## CdZnSe2 in P3m1
r²SCAN+rVV10 with independent particles and r²SCAN+rVV10's gap results
IPA optical dielectric constant: 6.78
spread of the absorption onset energy E_onset between polarisations: 0.22 eV

## chalcopyrite copper gallium telluride
r²SCAN with spin-orbit coupling results
bandgap computed using r2SCAN with SOC: 0.61 eV
measured: band gap 1.18 eV (chalcopyrite)

## rock-salt zirconium nitride
r²SCAN results
heat of formation: -1.9 eV/atom
measured: formation enthalpy -87 kcal/mol (298 K)

## Mo3Se2S4 in No. 38
r²SCAN results
mean atomic volume: 22 Å3/atom

## LaOs2Si2 (lanthanum osmium silicide) in No. 139
PBEsol results
resistivity anisotropy ρ_max/ρ_min: 2.28
intrinsic (phonon-limited) resistivity along the easy transport direction at 300 K: 10.81 μΩ-cm
ρ(300 K) for 8 nm × 8 nm wire: 19.6 μΩ-cm
Drude relaxation time at 300 K: 14.7 fs
ħω_p (PBEsol): 4.38 eV
electron-phonon resistivity at 77 K in the Ziman approximation: 2.78 μΩ-cm

## SrNdInO4 (strontium neodymium indium oxide) in No. 36
r²SCAN results
remark: 4f levels left out
calculated minimum direct band gap: 3.43 eV

## AuZnGe (gold zinc germanide) in No. 216
r²SCAN, for the best-conducting or the mean polarisation results
remark: above a zero of ε1 at 1.99 eV that is too damped to count
energy ħω_pl of the lowest plasma resonance (highest-conductivity or mean polarisation): 12.63 eV

## Li3CoF5 (lithium cobalt fluoride) in No. 143
HSE06 results
calculated minimum direct band gap: 4.92 eV
crystallographic density D_x: 3.36 g/cm³

## anti-K2NiF4-type Ba4As2O
r²SCAN+rVV10 results
calculated minimum direct band gap: 0.94 eV

## Zr2AsSe in No. 166
r²SCAN results
calculated band gap: 0.0 eV

## K-Na-In compound KNa4In2 in No. 59
r²SCAN+rVV10 results
hyperbolic window width ΔE: 0.00 eV
C*_ab: 3
CIELAB L*: 82
color coordinate a*: -2
CIELAB b*: 2
lowest of the three principal plasma energies: 2.64 eV

## ZnSb2O3Cl2 in No. 155
r²SCAN+D4 results
crystallographic density D_x: 4.56 g/cm³
ΔE vs. competing phases: 78 meV per atom